DFT results

DFT (r2SCAN) gives Ca_Al–Ge_Al in α-Al₂O₃ (space group R3̄c, #167) (in its lowest form at each charge) (remark: not checked against measurements) a relaxation volume (charge +2, Fermi level at the valence band top) of 15.1 Å³ and a relaxation volume (charge +2, Fermi level at the conduction band bottom) of 31.0 Å³.
HSEsol predicts that As_N–Li_Ga in wurtzite GaN (in its lowest form at each charge) (remark: not checked against measurements) has a relaxation volume (charge 0) of 8.9 Å³, a slope of the formation energy with tensile biaxial strain in the (001) plane (charge 0) of -46 meV/%, a slope of the formation energy with tensile strain under uniaxial stress along [100] (charge 0, minimum over orientations) of -97 meV/% and a slope of the formation energy with tensile strain under uniaxial stress along [100] (charge 0, maximum over orientations) of 131 meV/%.
DFT (r2SCAN) gives N_O–P_Ge in alpha-quartz GeO₂ (in its lowest form at each charge) (remark: the pair may not be bound; not checked against measurements) a relaxation volume (charge +1, Fermi level at the valence band top) of -8.5 Å³ and a relaxation volume (charge +1, Fermi level at the conduction band bottom) of -1.8 Å³.
hybrid DFT (HSE06) gives N on O's site next to Y on Zr's site in HfZrO4 (space group Pc) (an ordered alloy, in its lowest form at each charge) (remark: not checked against measurements) a relaxation volume (charge +2, Fermi level at the valence band top) of 11.9 Å³, a relaxation volume (charge +2, Fermi level at the conduction band bottom) of 15.4 Å³, a slope of the formation energy with tensile biaxial strain in the (001) plane (charge +2, Fermi level at the valence band top) of -247 meV/% and a slope of the formation energy with tensile strain under uniaxial stress along [100] (charge +2, Fermi level at the valence band top) of -51 meV/%.
DFT (PBEsol) gives In_C–V_C in C (space group Fd3̄m, #227) (in the lowest form on its migration path) (remark: depends on the cell's size; the same calculation in r2SCAN missed its lab check) a relaxation volume (charge -2, Fermi level at the valence band top) of 10.8 Å³ and a relaxation volume (charge -2, Fermi level at the conduction band bottom) of 9.2 Å³.
DD-r2SCAN predicts that La_Hf–Sn_Hf in monoclinic HfO₂ (in its lowest form at each charge) (remark: the pair may not be bound; not checked against measurements) has a relaxation volume (charge -3, Fermi level at the valence band top) of 36.5 Å³, a relaxation volume (charge -3, Fermi level at the conduction band bottom) of 32.8 Å³, a slope of the formation energy with tensile biaxial strain in the (001) plane (charge -3, Fermi level at the valence band top) of -450 meV/% and a slope of the formation energy with tensile strain under uniaxial stress along [100] (charge -3, Fermi level at the valence band top) of -319 meV/%.
DD-r2SCAN predicts that the point defect Pd_Zn in wurtzite ZnO (in its lowest form at each charge) (remark: not checked against measurements) has a relaxation volume (charge +1, Fermi level at the valence band top) of 6.8 Å³, a relaxation volume (charge +1, Fermi level at the conduction band bottom) of 9.3 Å³, a slope of the formation energy with tensile biaxial strain in the (001) plane (charge +1, Fermi level at the valence band top) of -88 meV/% and a slope of the formation energy with tensile strain under uniaxial stress along [100] (charge +1, Fermi level at the valence band top) of -24 meV/%.
DFT (r2SCAN) predicts that N_O–Nb_Sn in rutile SnO₂ (in its lowest form at each charge) (remark: the pair may not be bound; not checked against measurements) has a relaxation volume (charge +1, Fermi level at the valence band top) of 1.1 Å³ and a relaxation volume (charge +1, Fermi level at the conduction band bottom) of 9.7 Å³.
hybrid DFT (HSE06) gives N_C–P_C in 4H-SiC (in its lowest form at each charge) (remark: not checked against measurements) a relaxation volume (charge +1, Fermi level at the valence band top) of 9.5 Å³, a relaxation volume (charge +1, Fermi level at the conduction band bottom) of 9.9 Å³, a slope of the formation energy with tensile biaxial strain in the (001) plane (charge +1, Fermi level at the valence band top) of -279 meV/%, a slope of the formation energy with tensile strain under uniaxial stress along [100] (charge +1, Fermi level at the valence band top, minimum over orientations) of -121 meV/% and a slope of the formation energy with tensile strain under uniaxial stress along [100] (charge +1, Fermi level at the valence band top, maximum over orientations) of -91 meV/%.
DFT (r2SCAN) gives Be_Ga–Ca_Ga in β-Ga₂O₃ (in its lowest form at each charge) (remark: the pair may not be bound; not checked against measurements) a relaxation volume (charge -2, Fermi level at the valence band top) of 6.1 Å³, a relaxation volume (charge -2, Fermi level at the conduction band bottom) of -8.3 Å³, a slope of the formation energy with tensile biaxial strain in the (001) plane (charge -2, Fermi level at the valence band top) of -130 meV/% and a slope of the formation energy with tensile strain under uniaxial stress along [100] (charge -2, Fermi level at the valence band top) of -43 meV/%.
DFT (r2SCAN) gives Oᵢ–V_Ca in CaSi (space group Cmcm, #63) (in a hole beside the vacant site) a relaxation volume (192-site supercell) of 3.7 Å³, a distance from the defect atom to the nearest Si atom of 1.70 Å, a distance from the O defect atom to the center of the vacant site of 3.49 Å and a Bader charge of the O defect atom of -1.64 e.
hybrid DFT (HSE06) gives N on O's site next to a vacancy of O in wurtzite BeO (space group P63mc) (in the lowest form on its migration path) (remark: a rival form or path lies close; not checked against measurements) a relaxation volume (charge -1, Fermi level at the valence band top) of 1.1 Å³ and a relaxation volume (charge -1, Fermi level at the conduction band bottom) of -6.9 Å³.
DFT (r2SCAN) gives Ca_Al–Mg_Al in w-AlN (in its lowest form at each charge) (remark: the spin is unsure; not checked against measurements) a relaxation volume (charge 0) of 16.7 Å³, a slope of the formation energy with tensile biaxial strain in the (001) plane (charge 0) of -393 meV/%, a slope of the formation energy with tensile strain under uniaxial stress along [100] (charge 0, minimum over orientations) of -143 meV/% and a slope of the formation energy with tensile strain under uniaxial stress along [100] (charge 0, maximum over orientations) of -139 meV/%.
DFT (r2SCAN) gives the point defect Tiᵢ in C-type Y₂O₃ (in the lowest form on its migration path) (remark: not checked against measurements) a relaxation volume (charge +2, Fermi level at the valence band top) of 9.1 Å³ and a relaxation volume (charge +2, Fermi level at the conduction band bottom) of 17.8 Å³.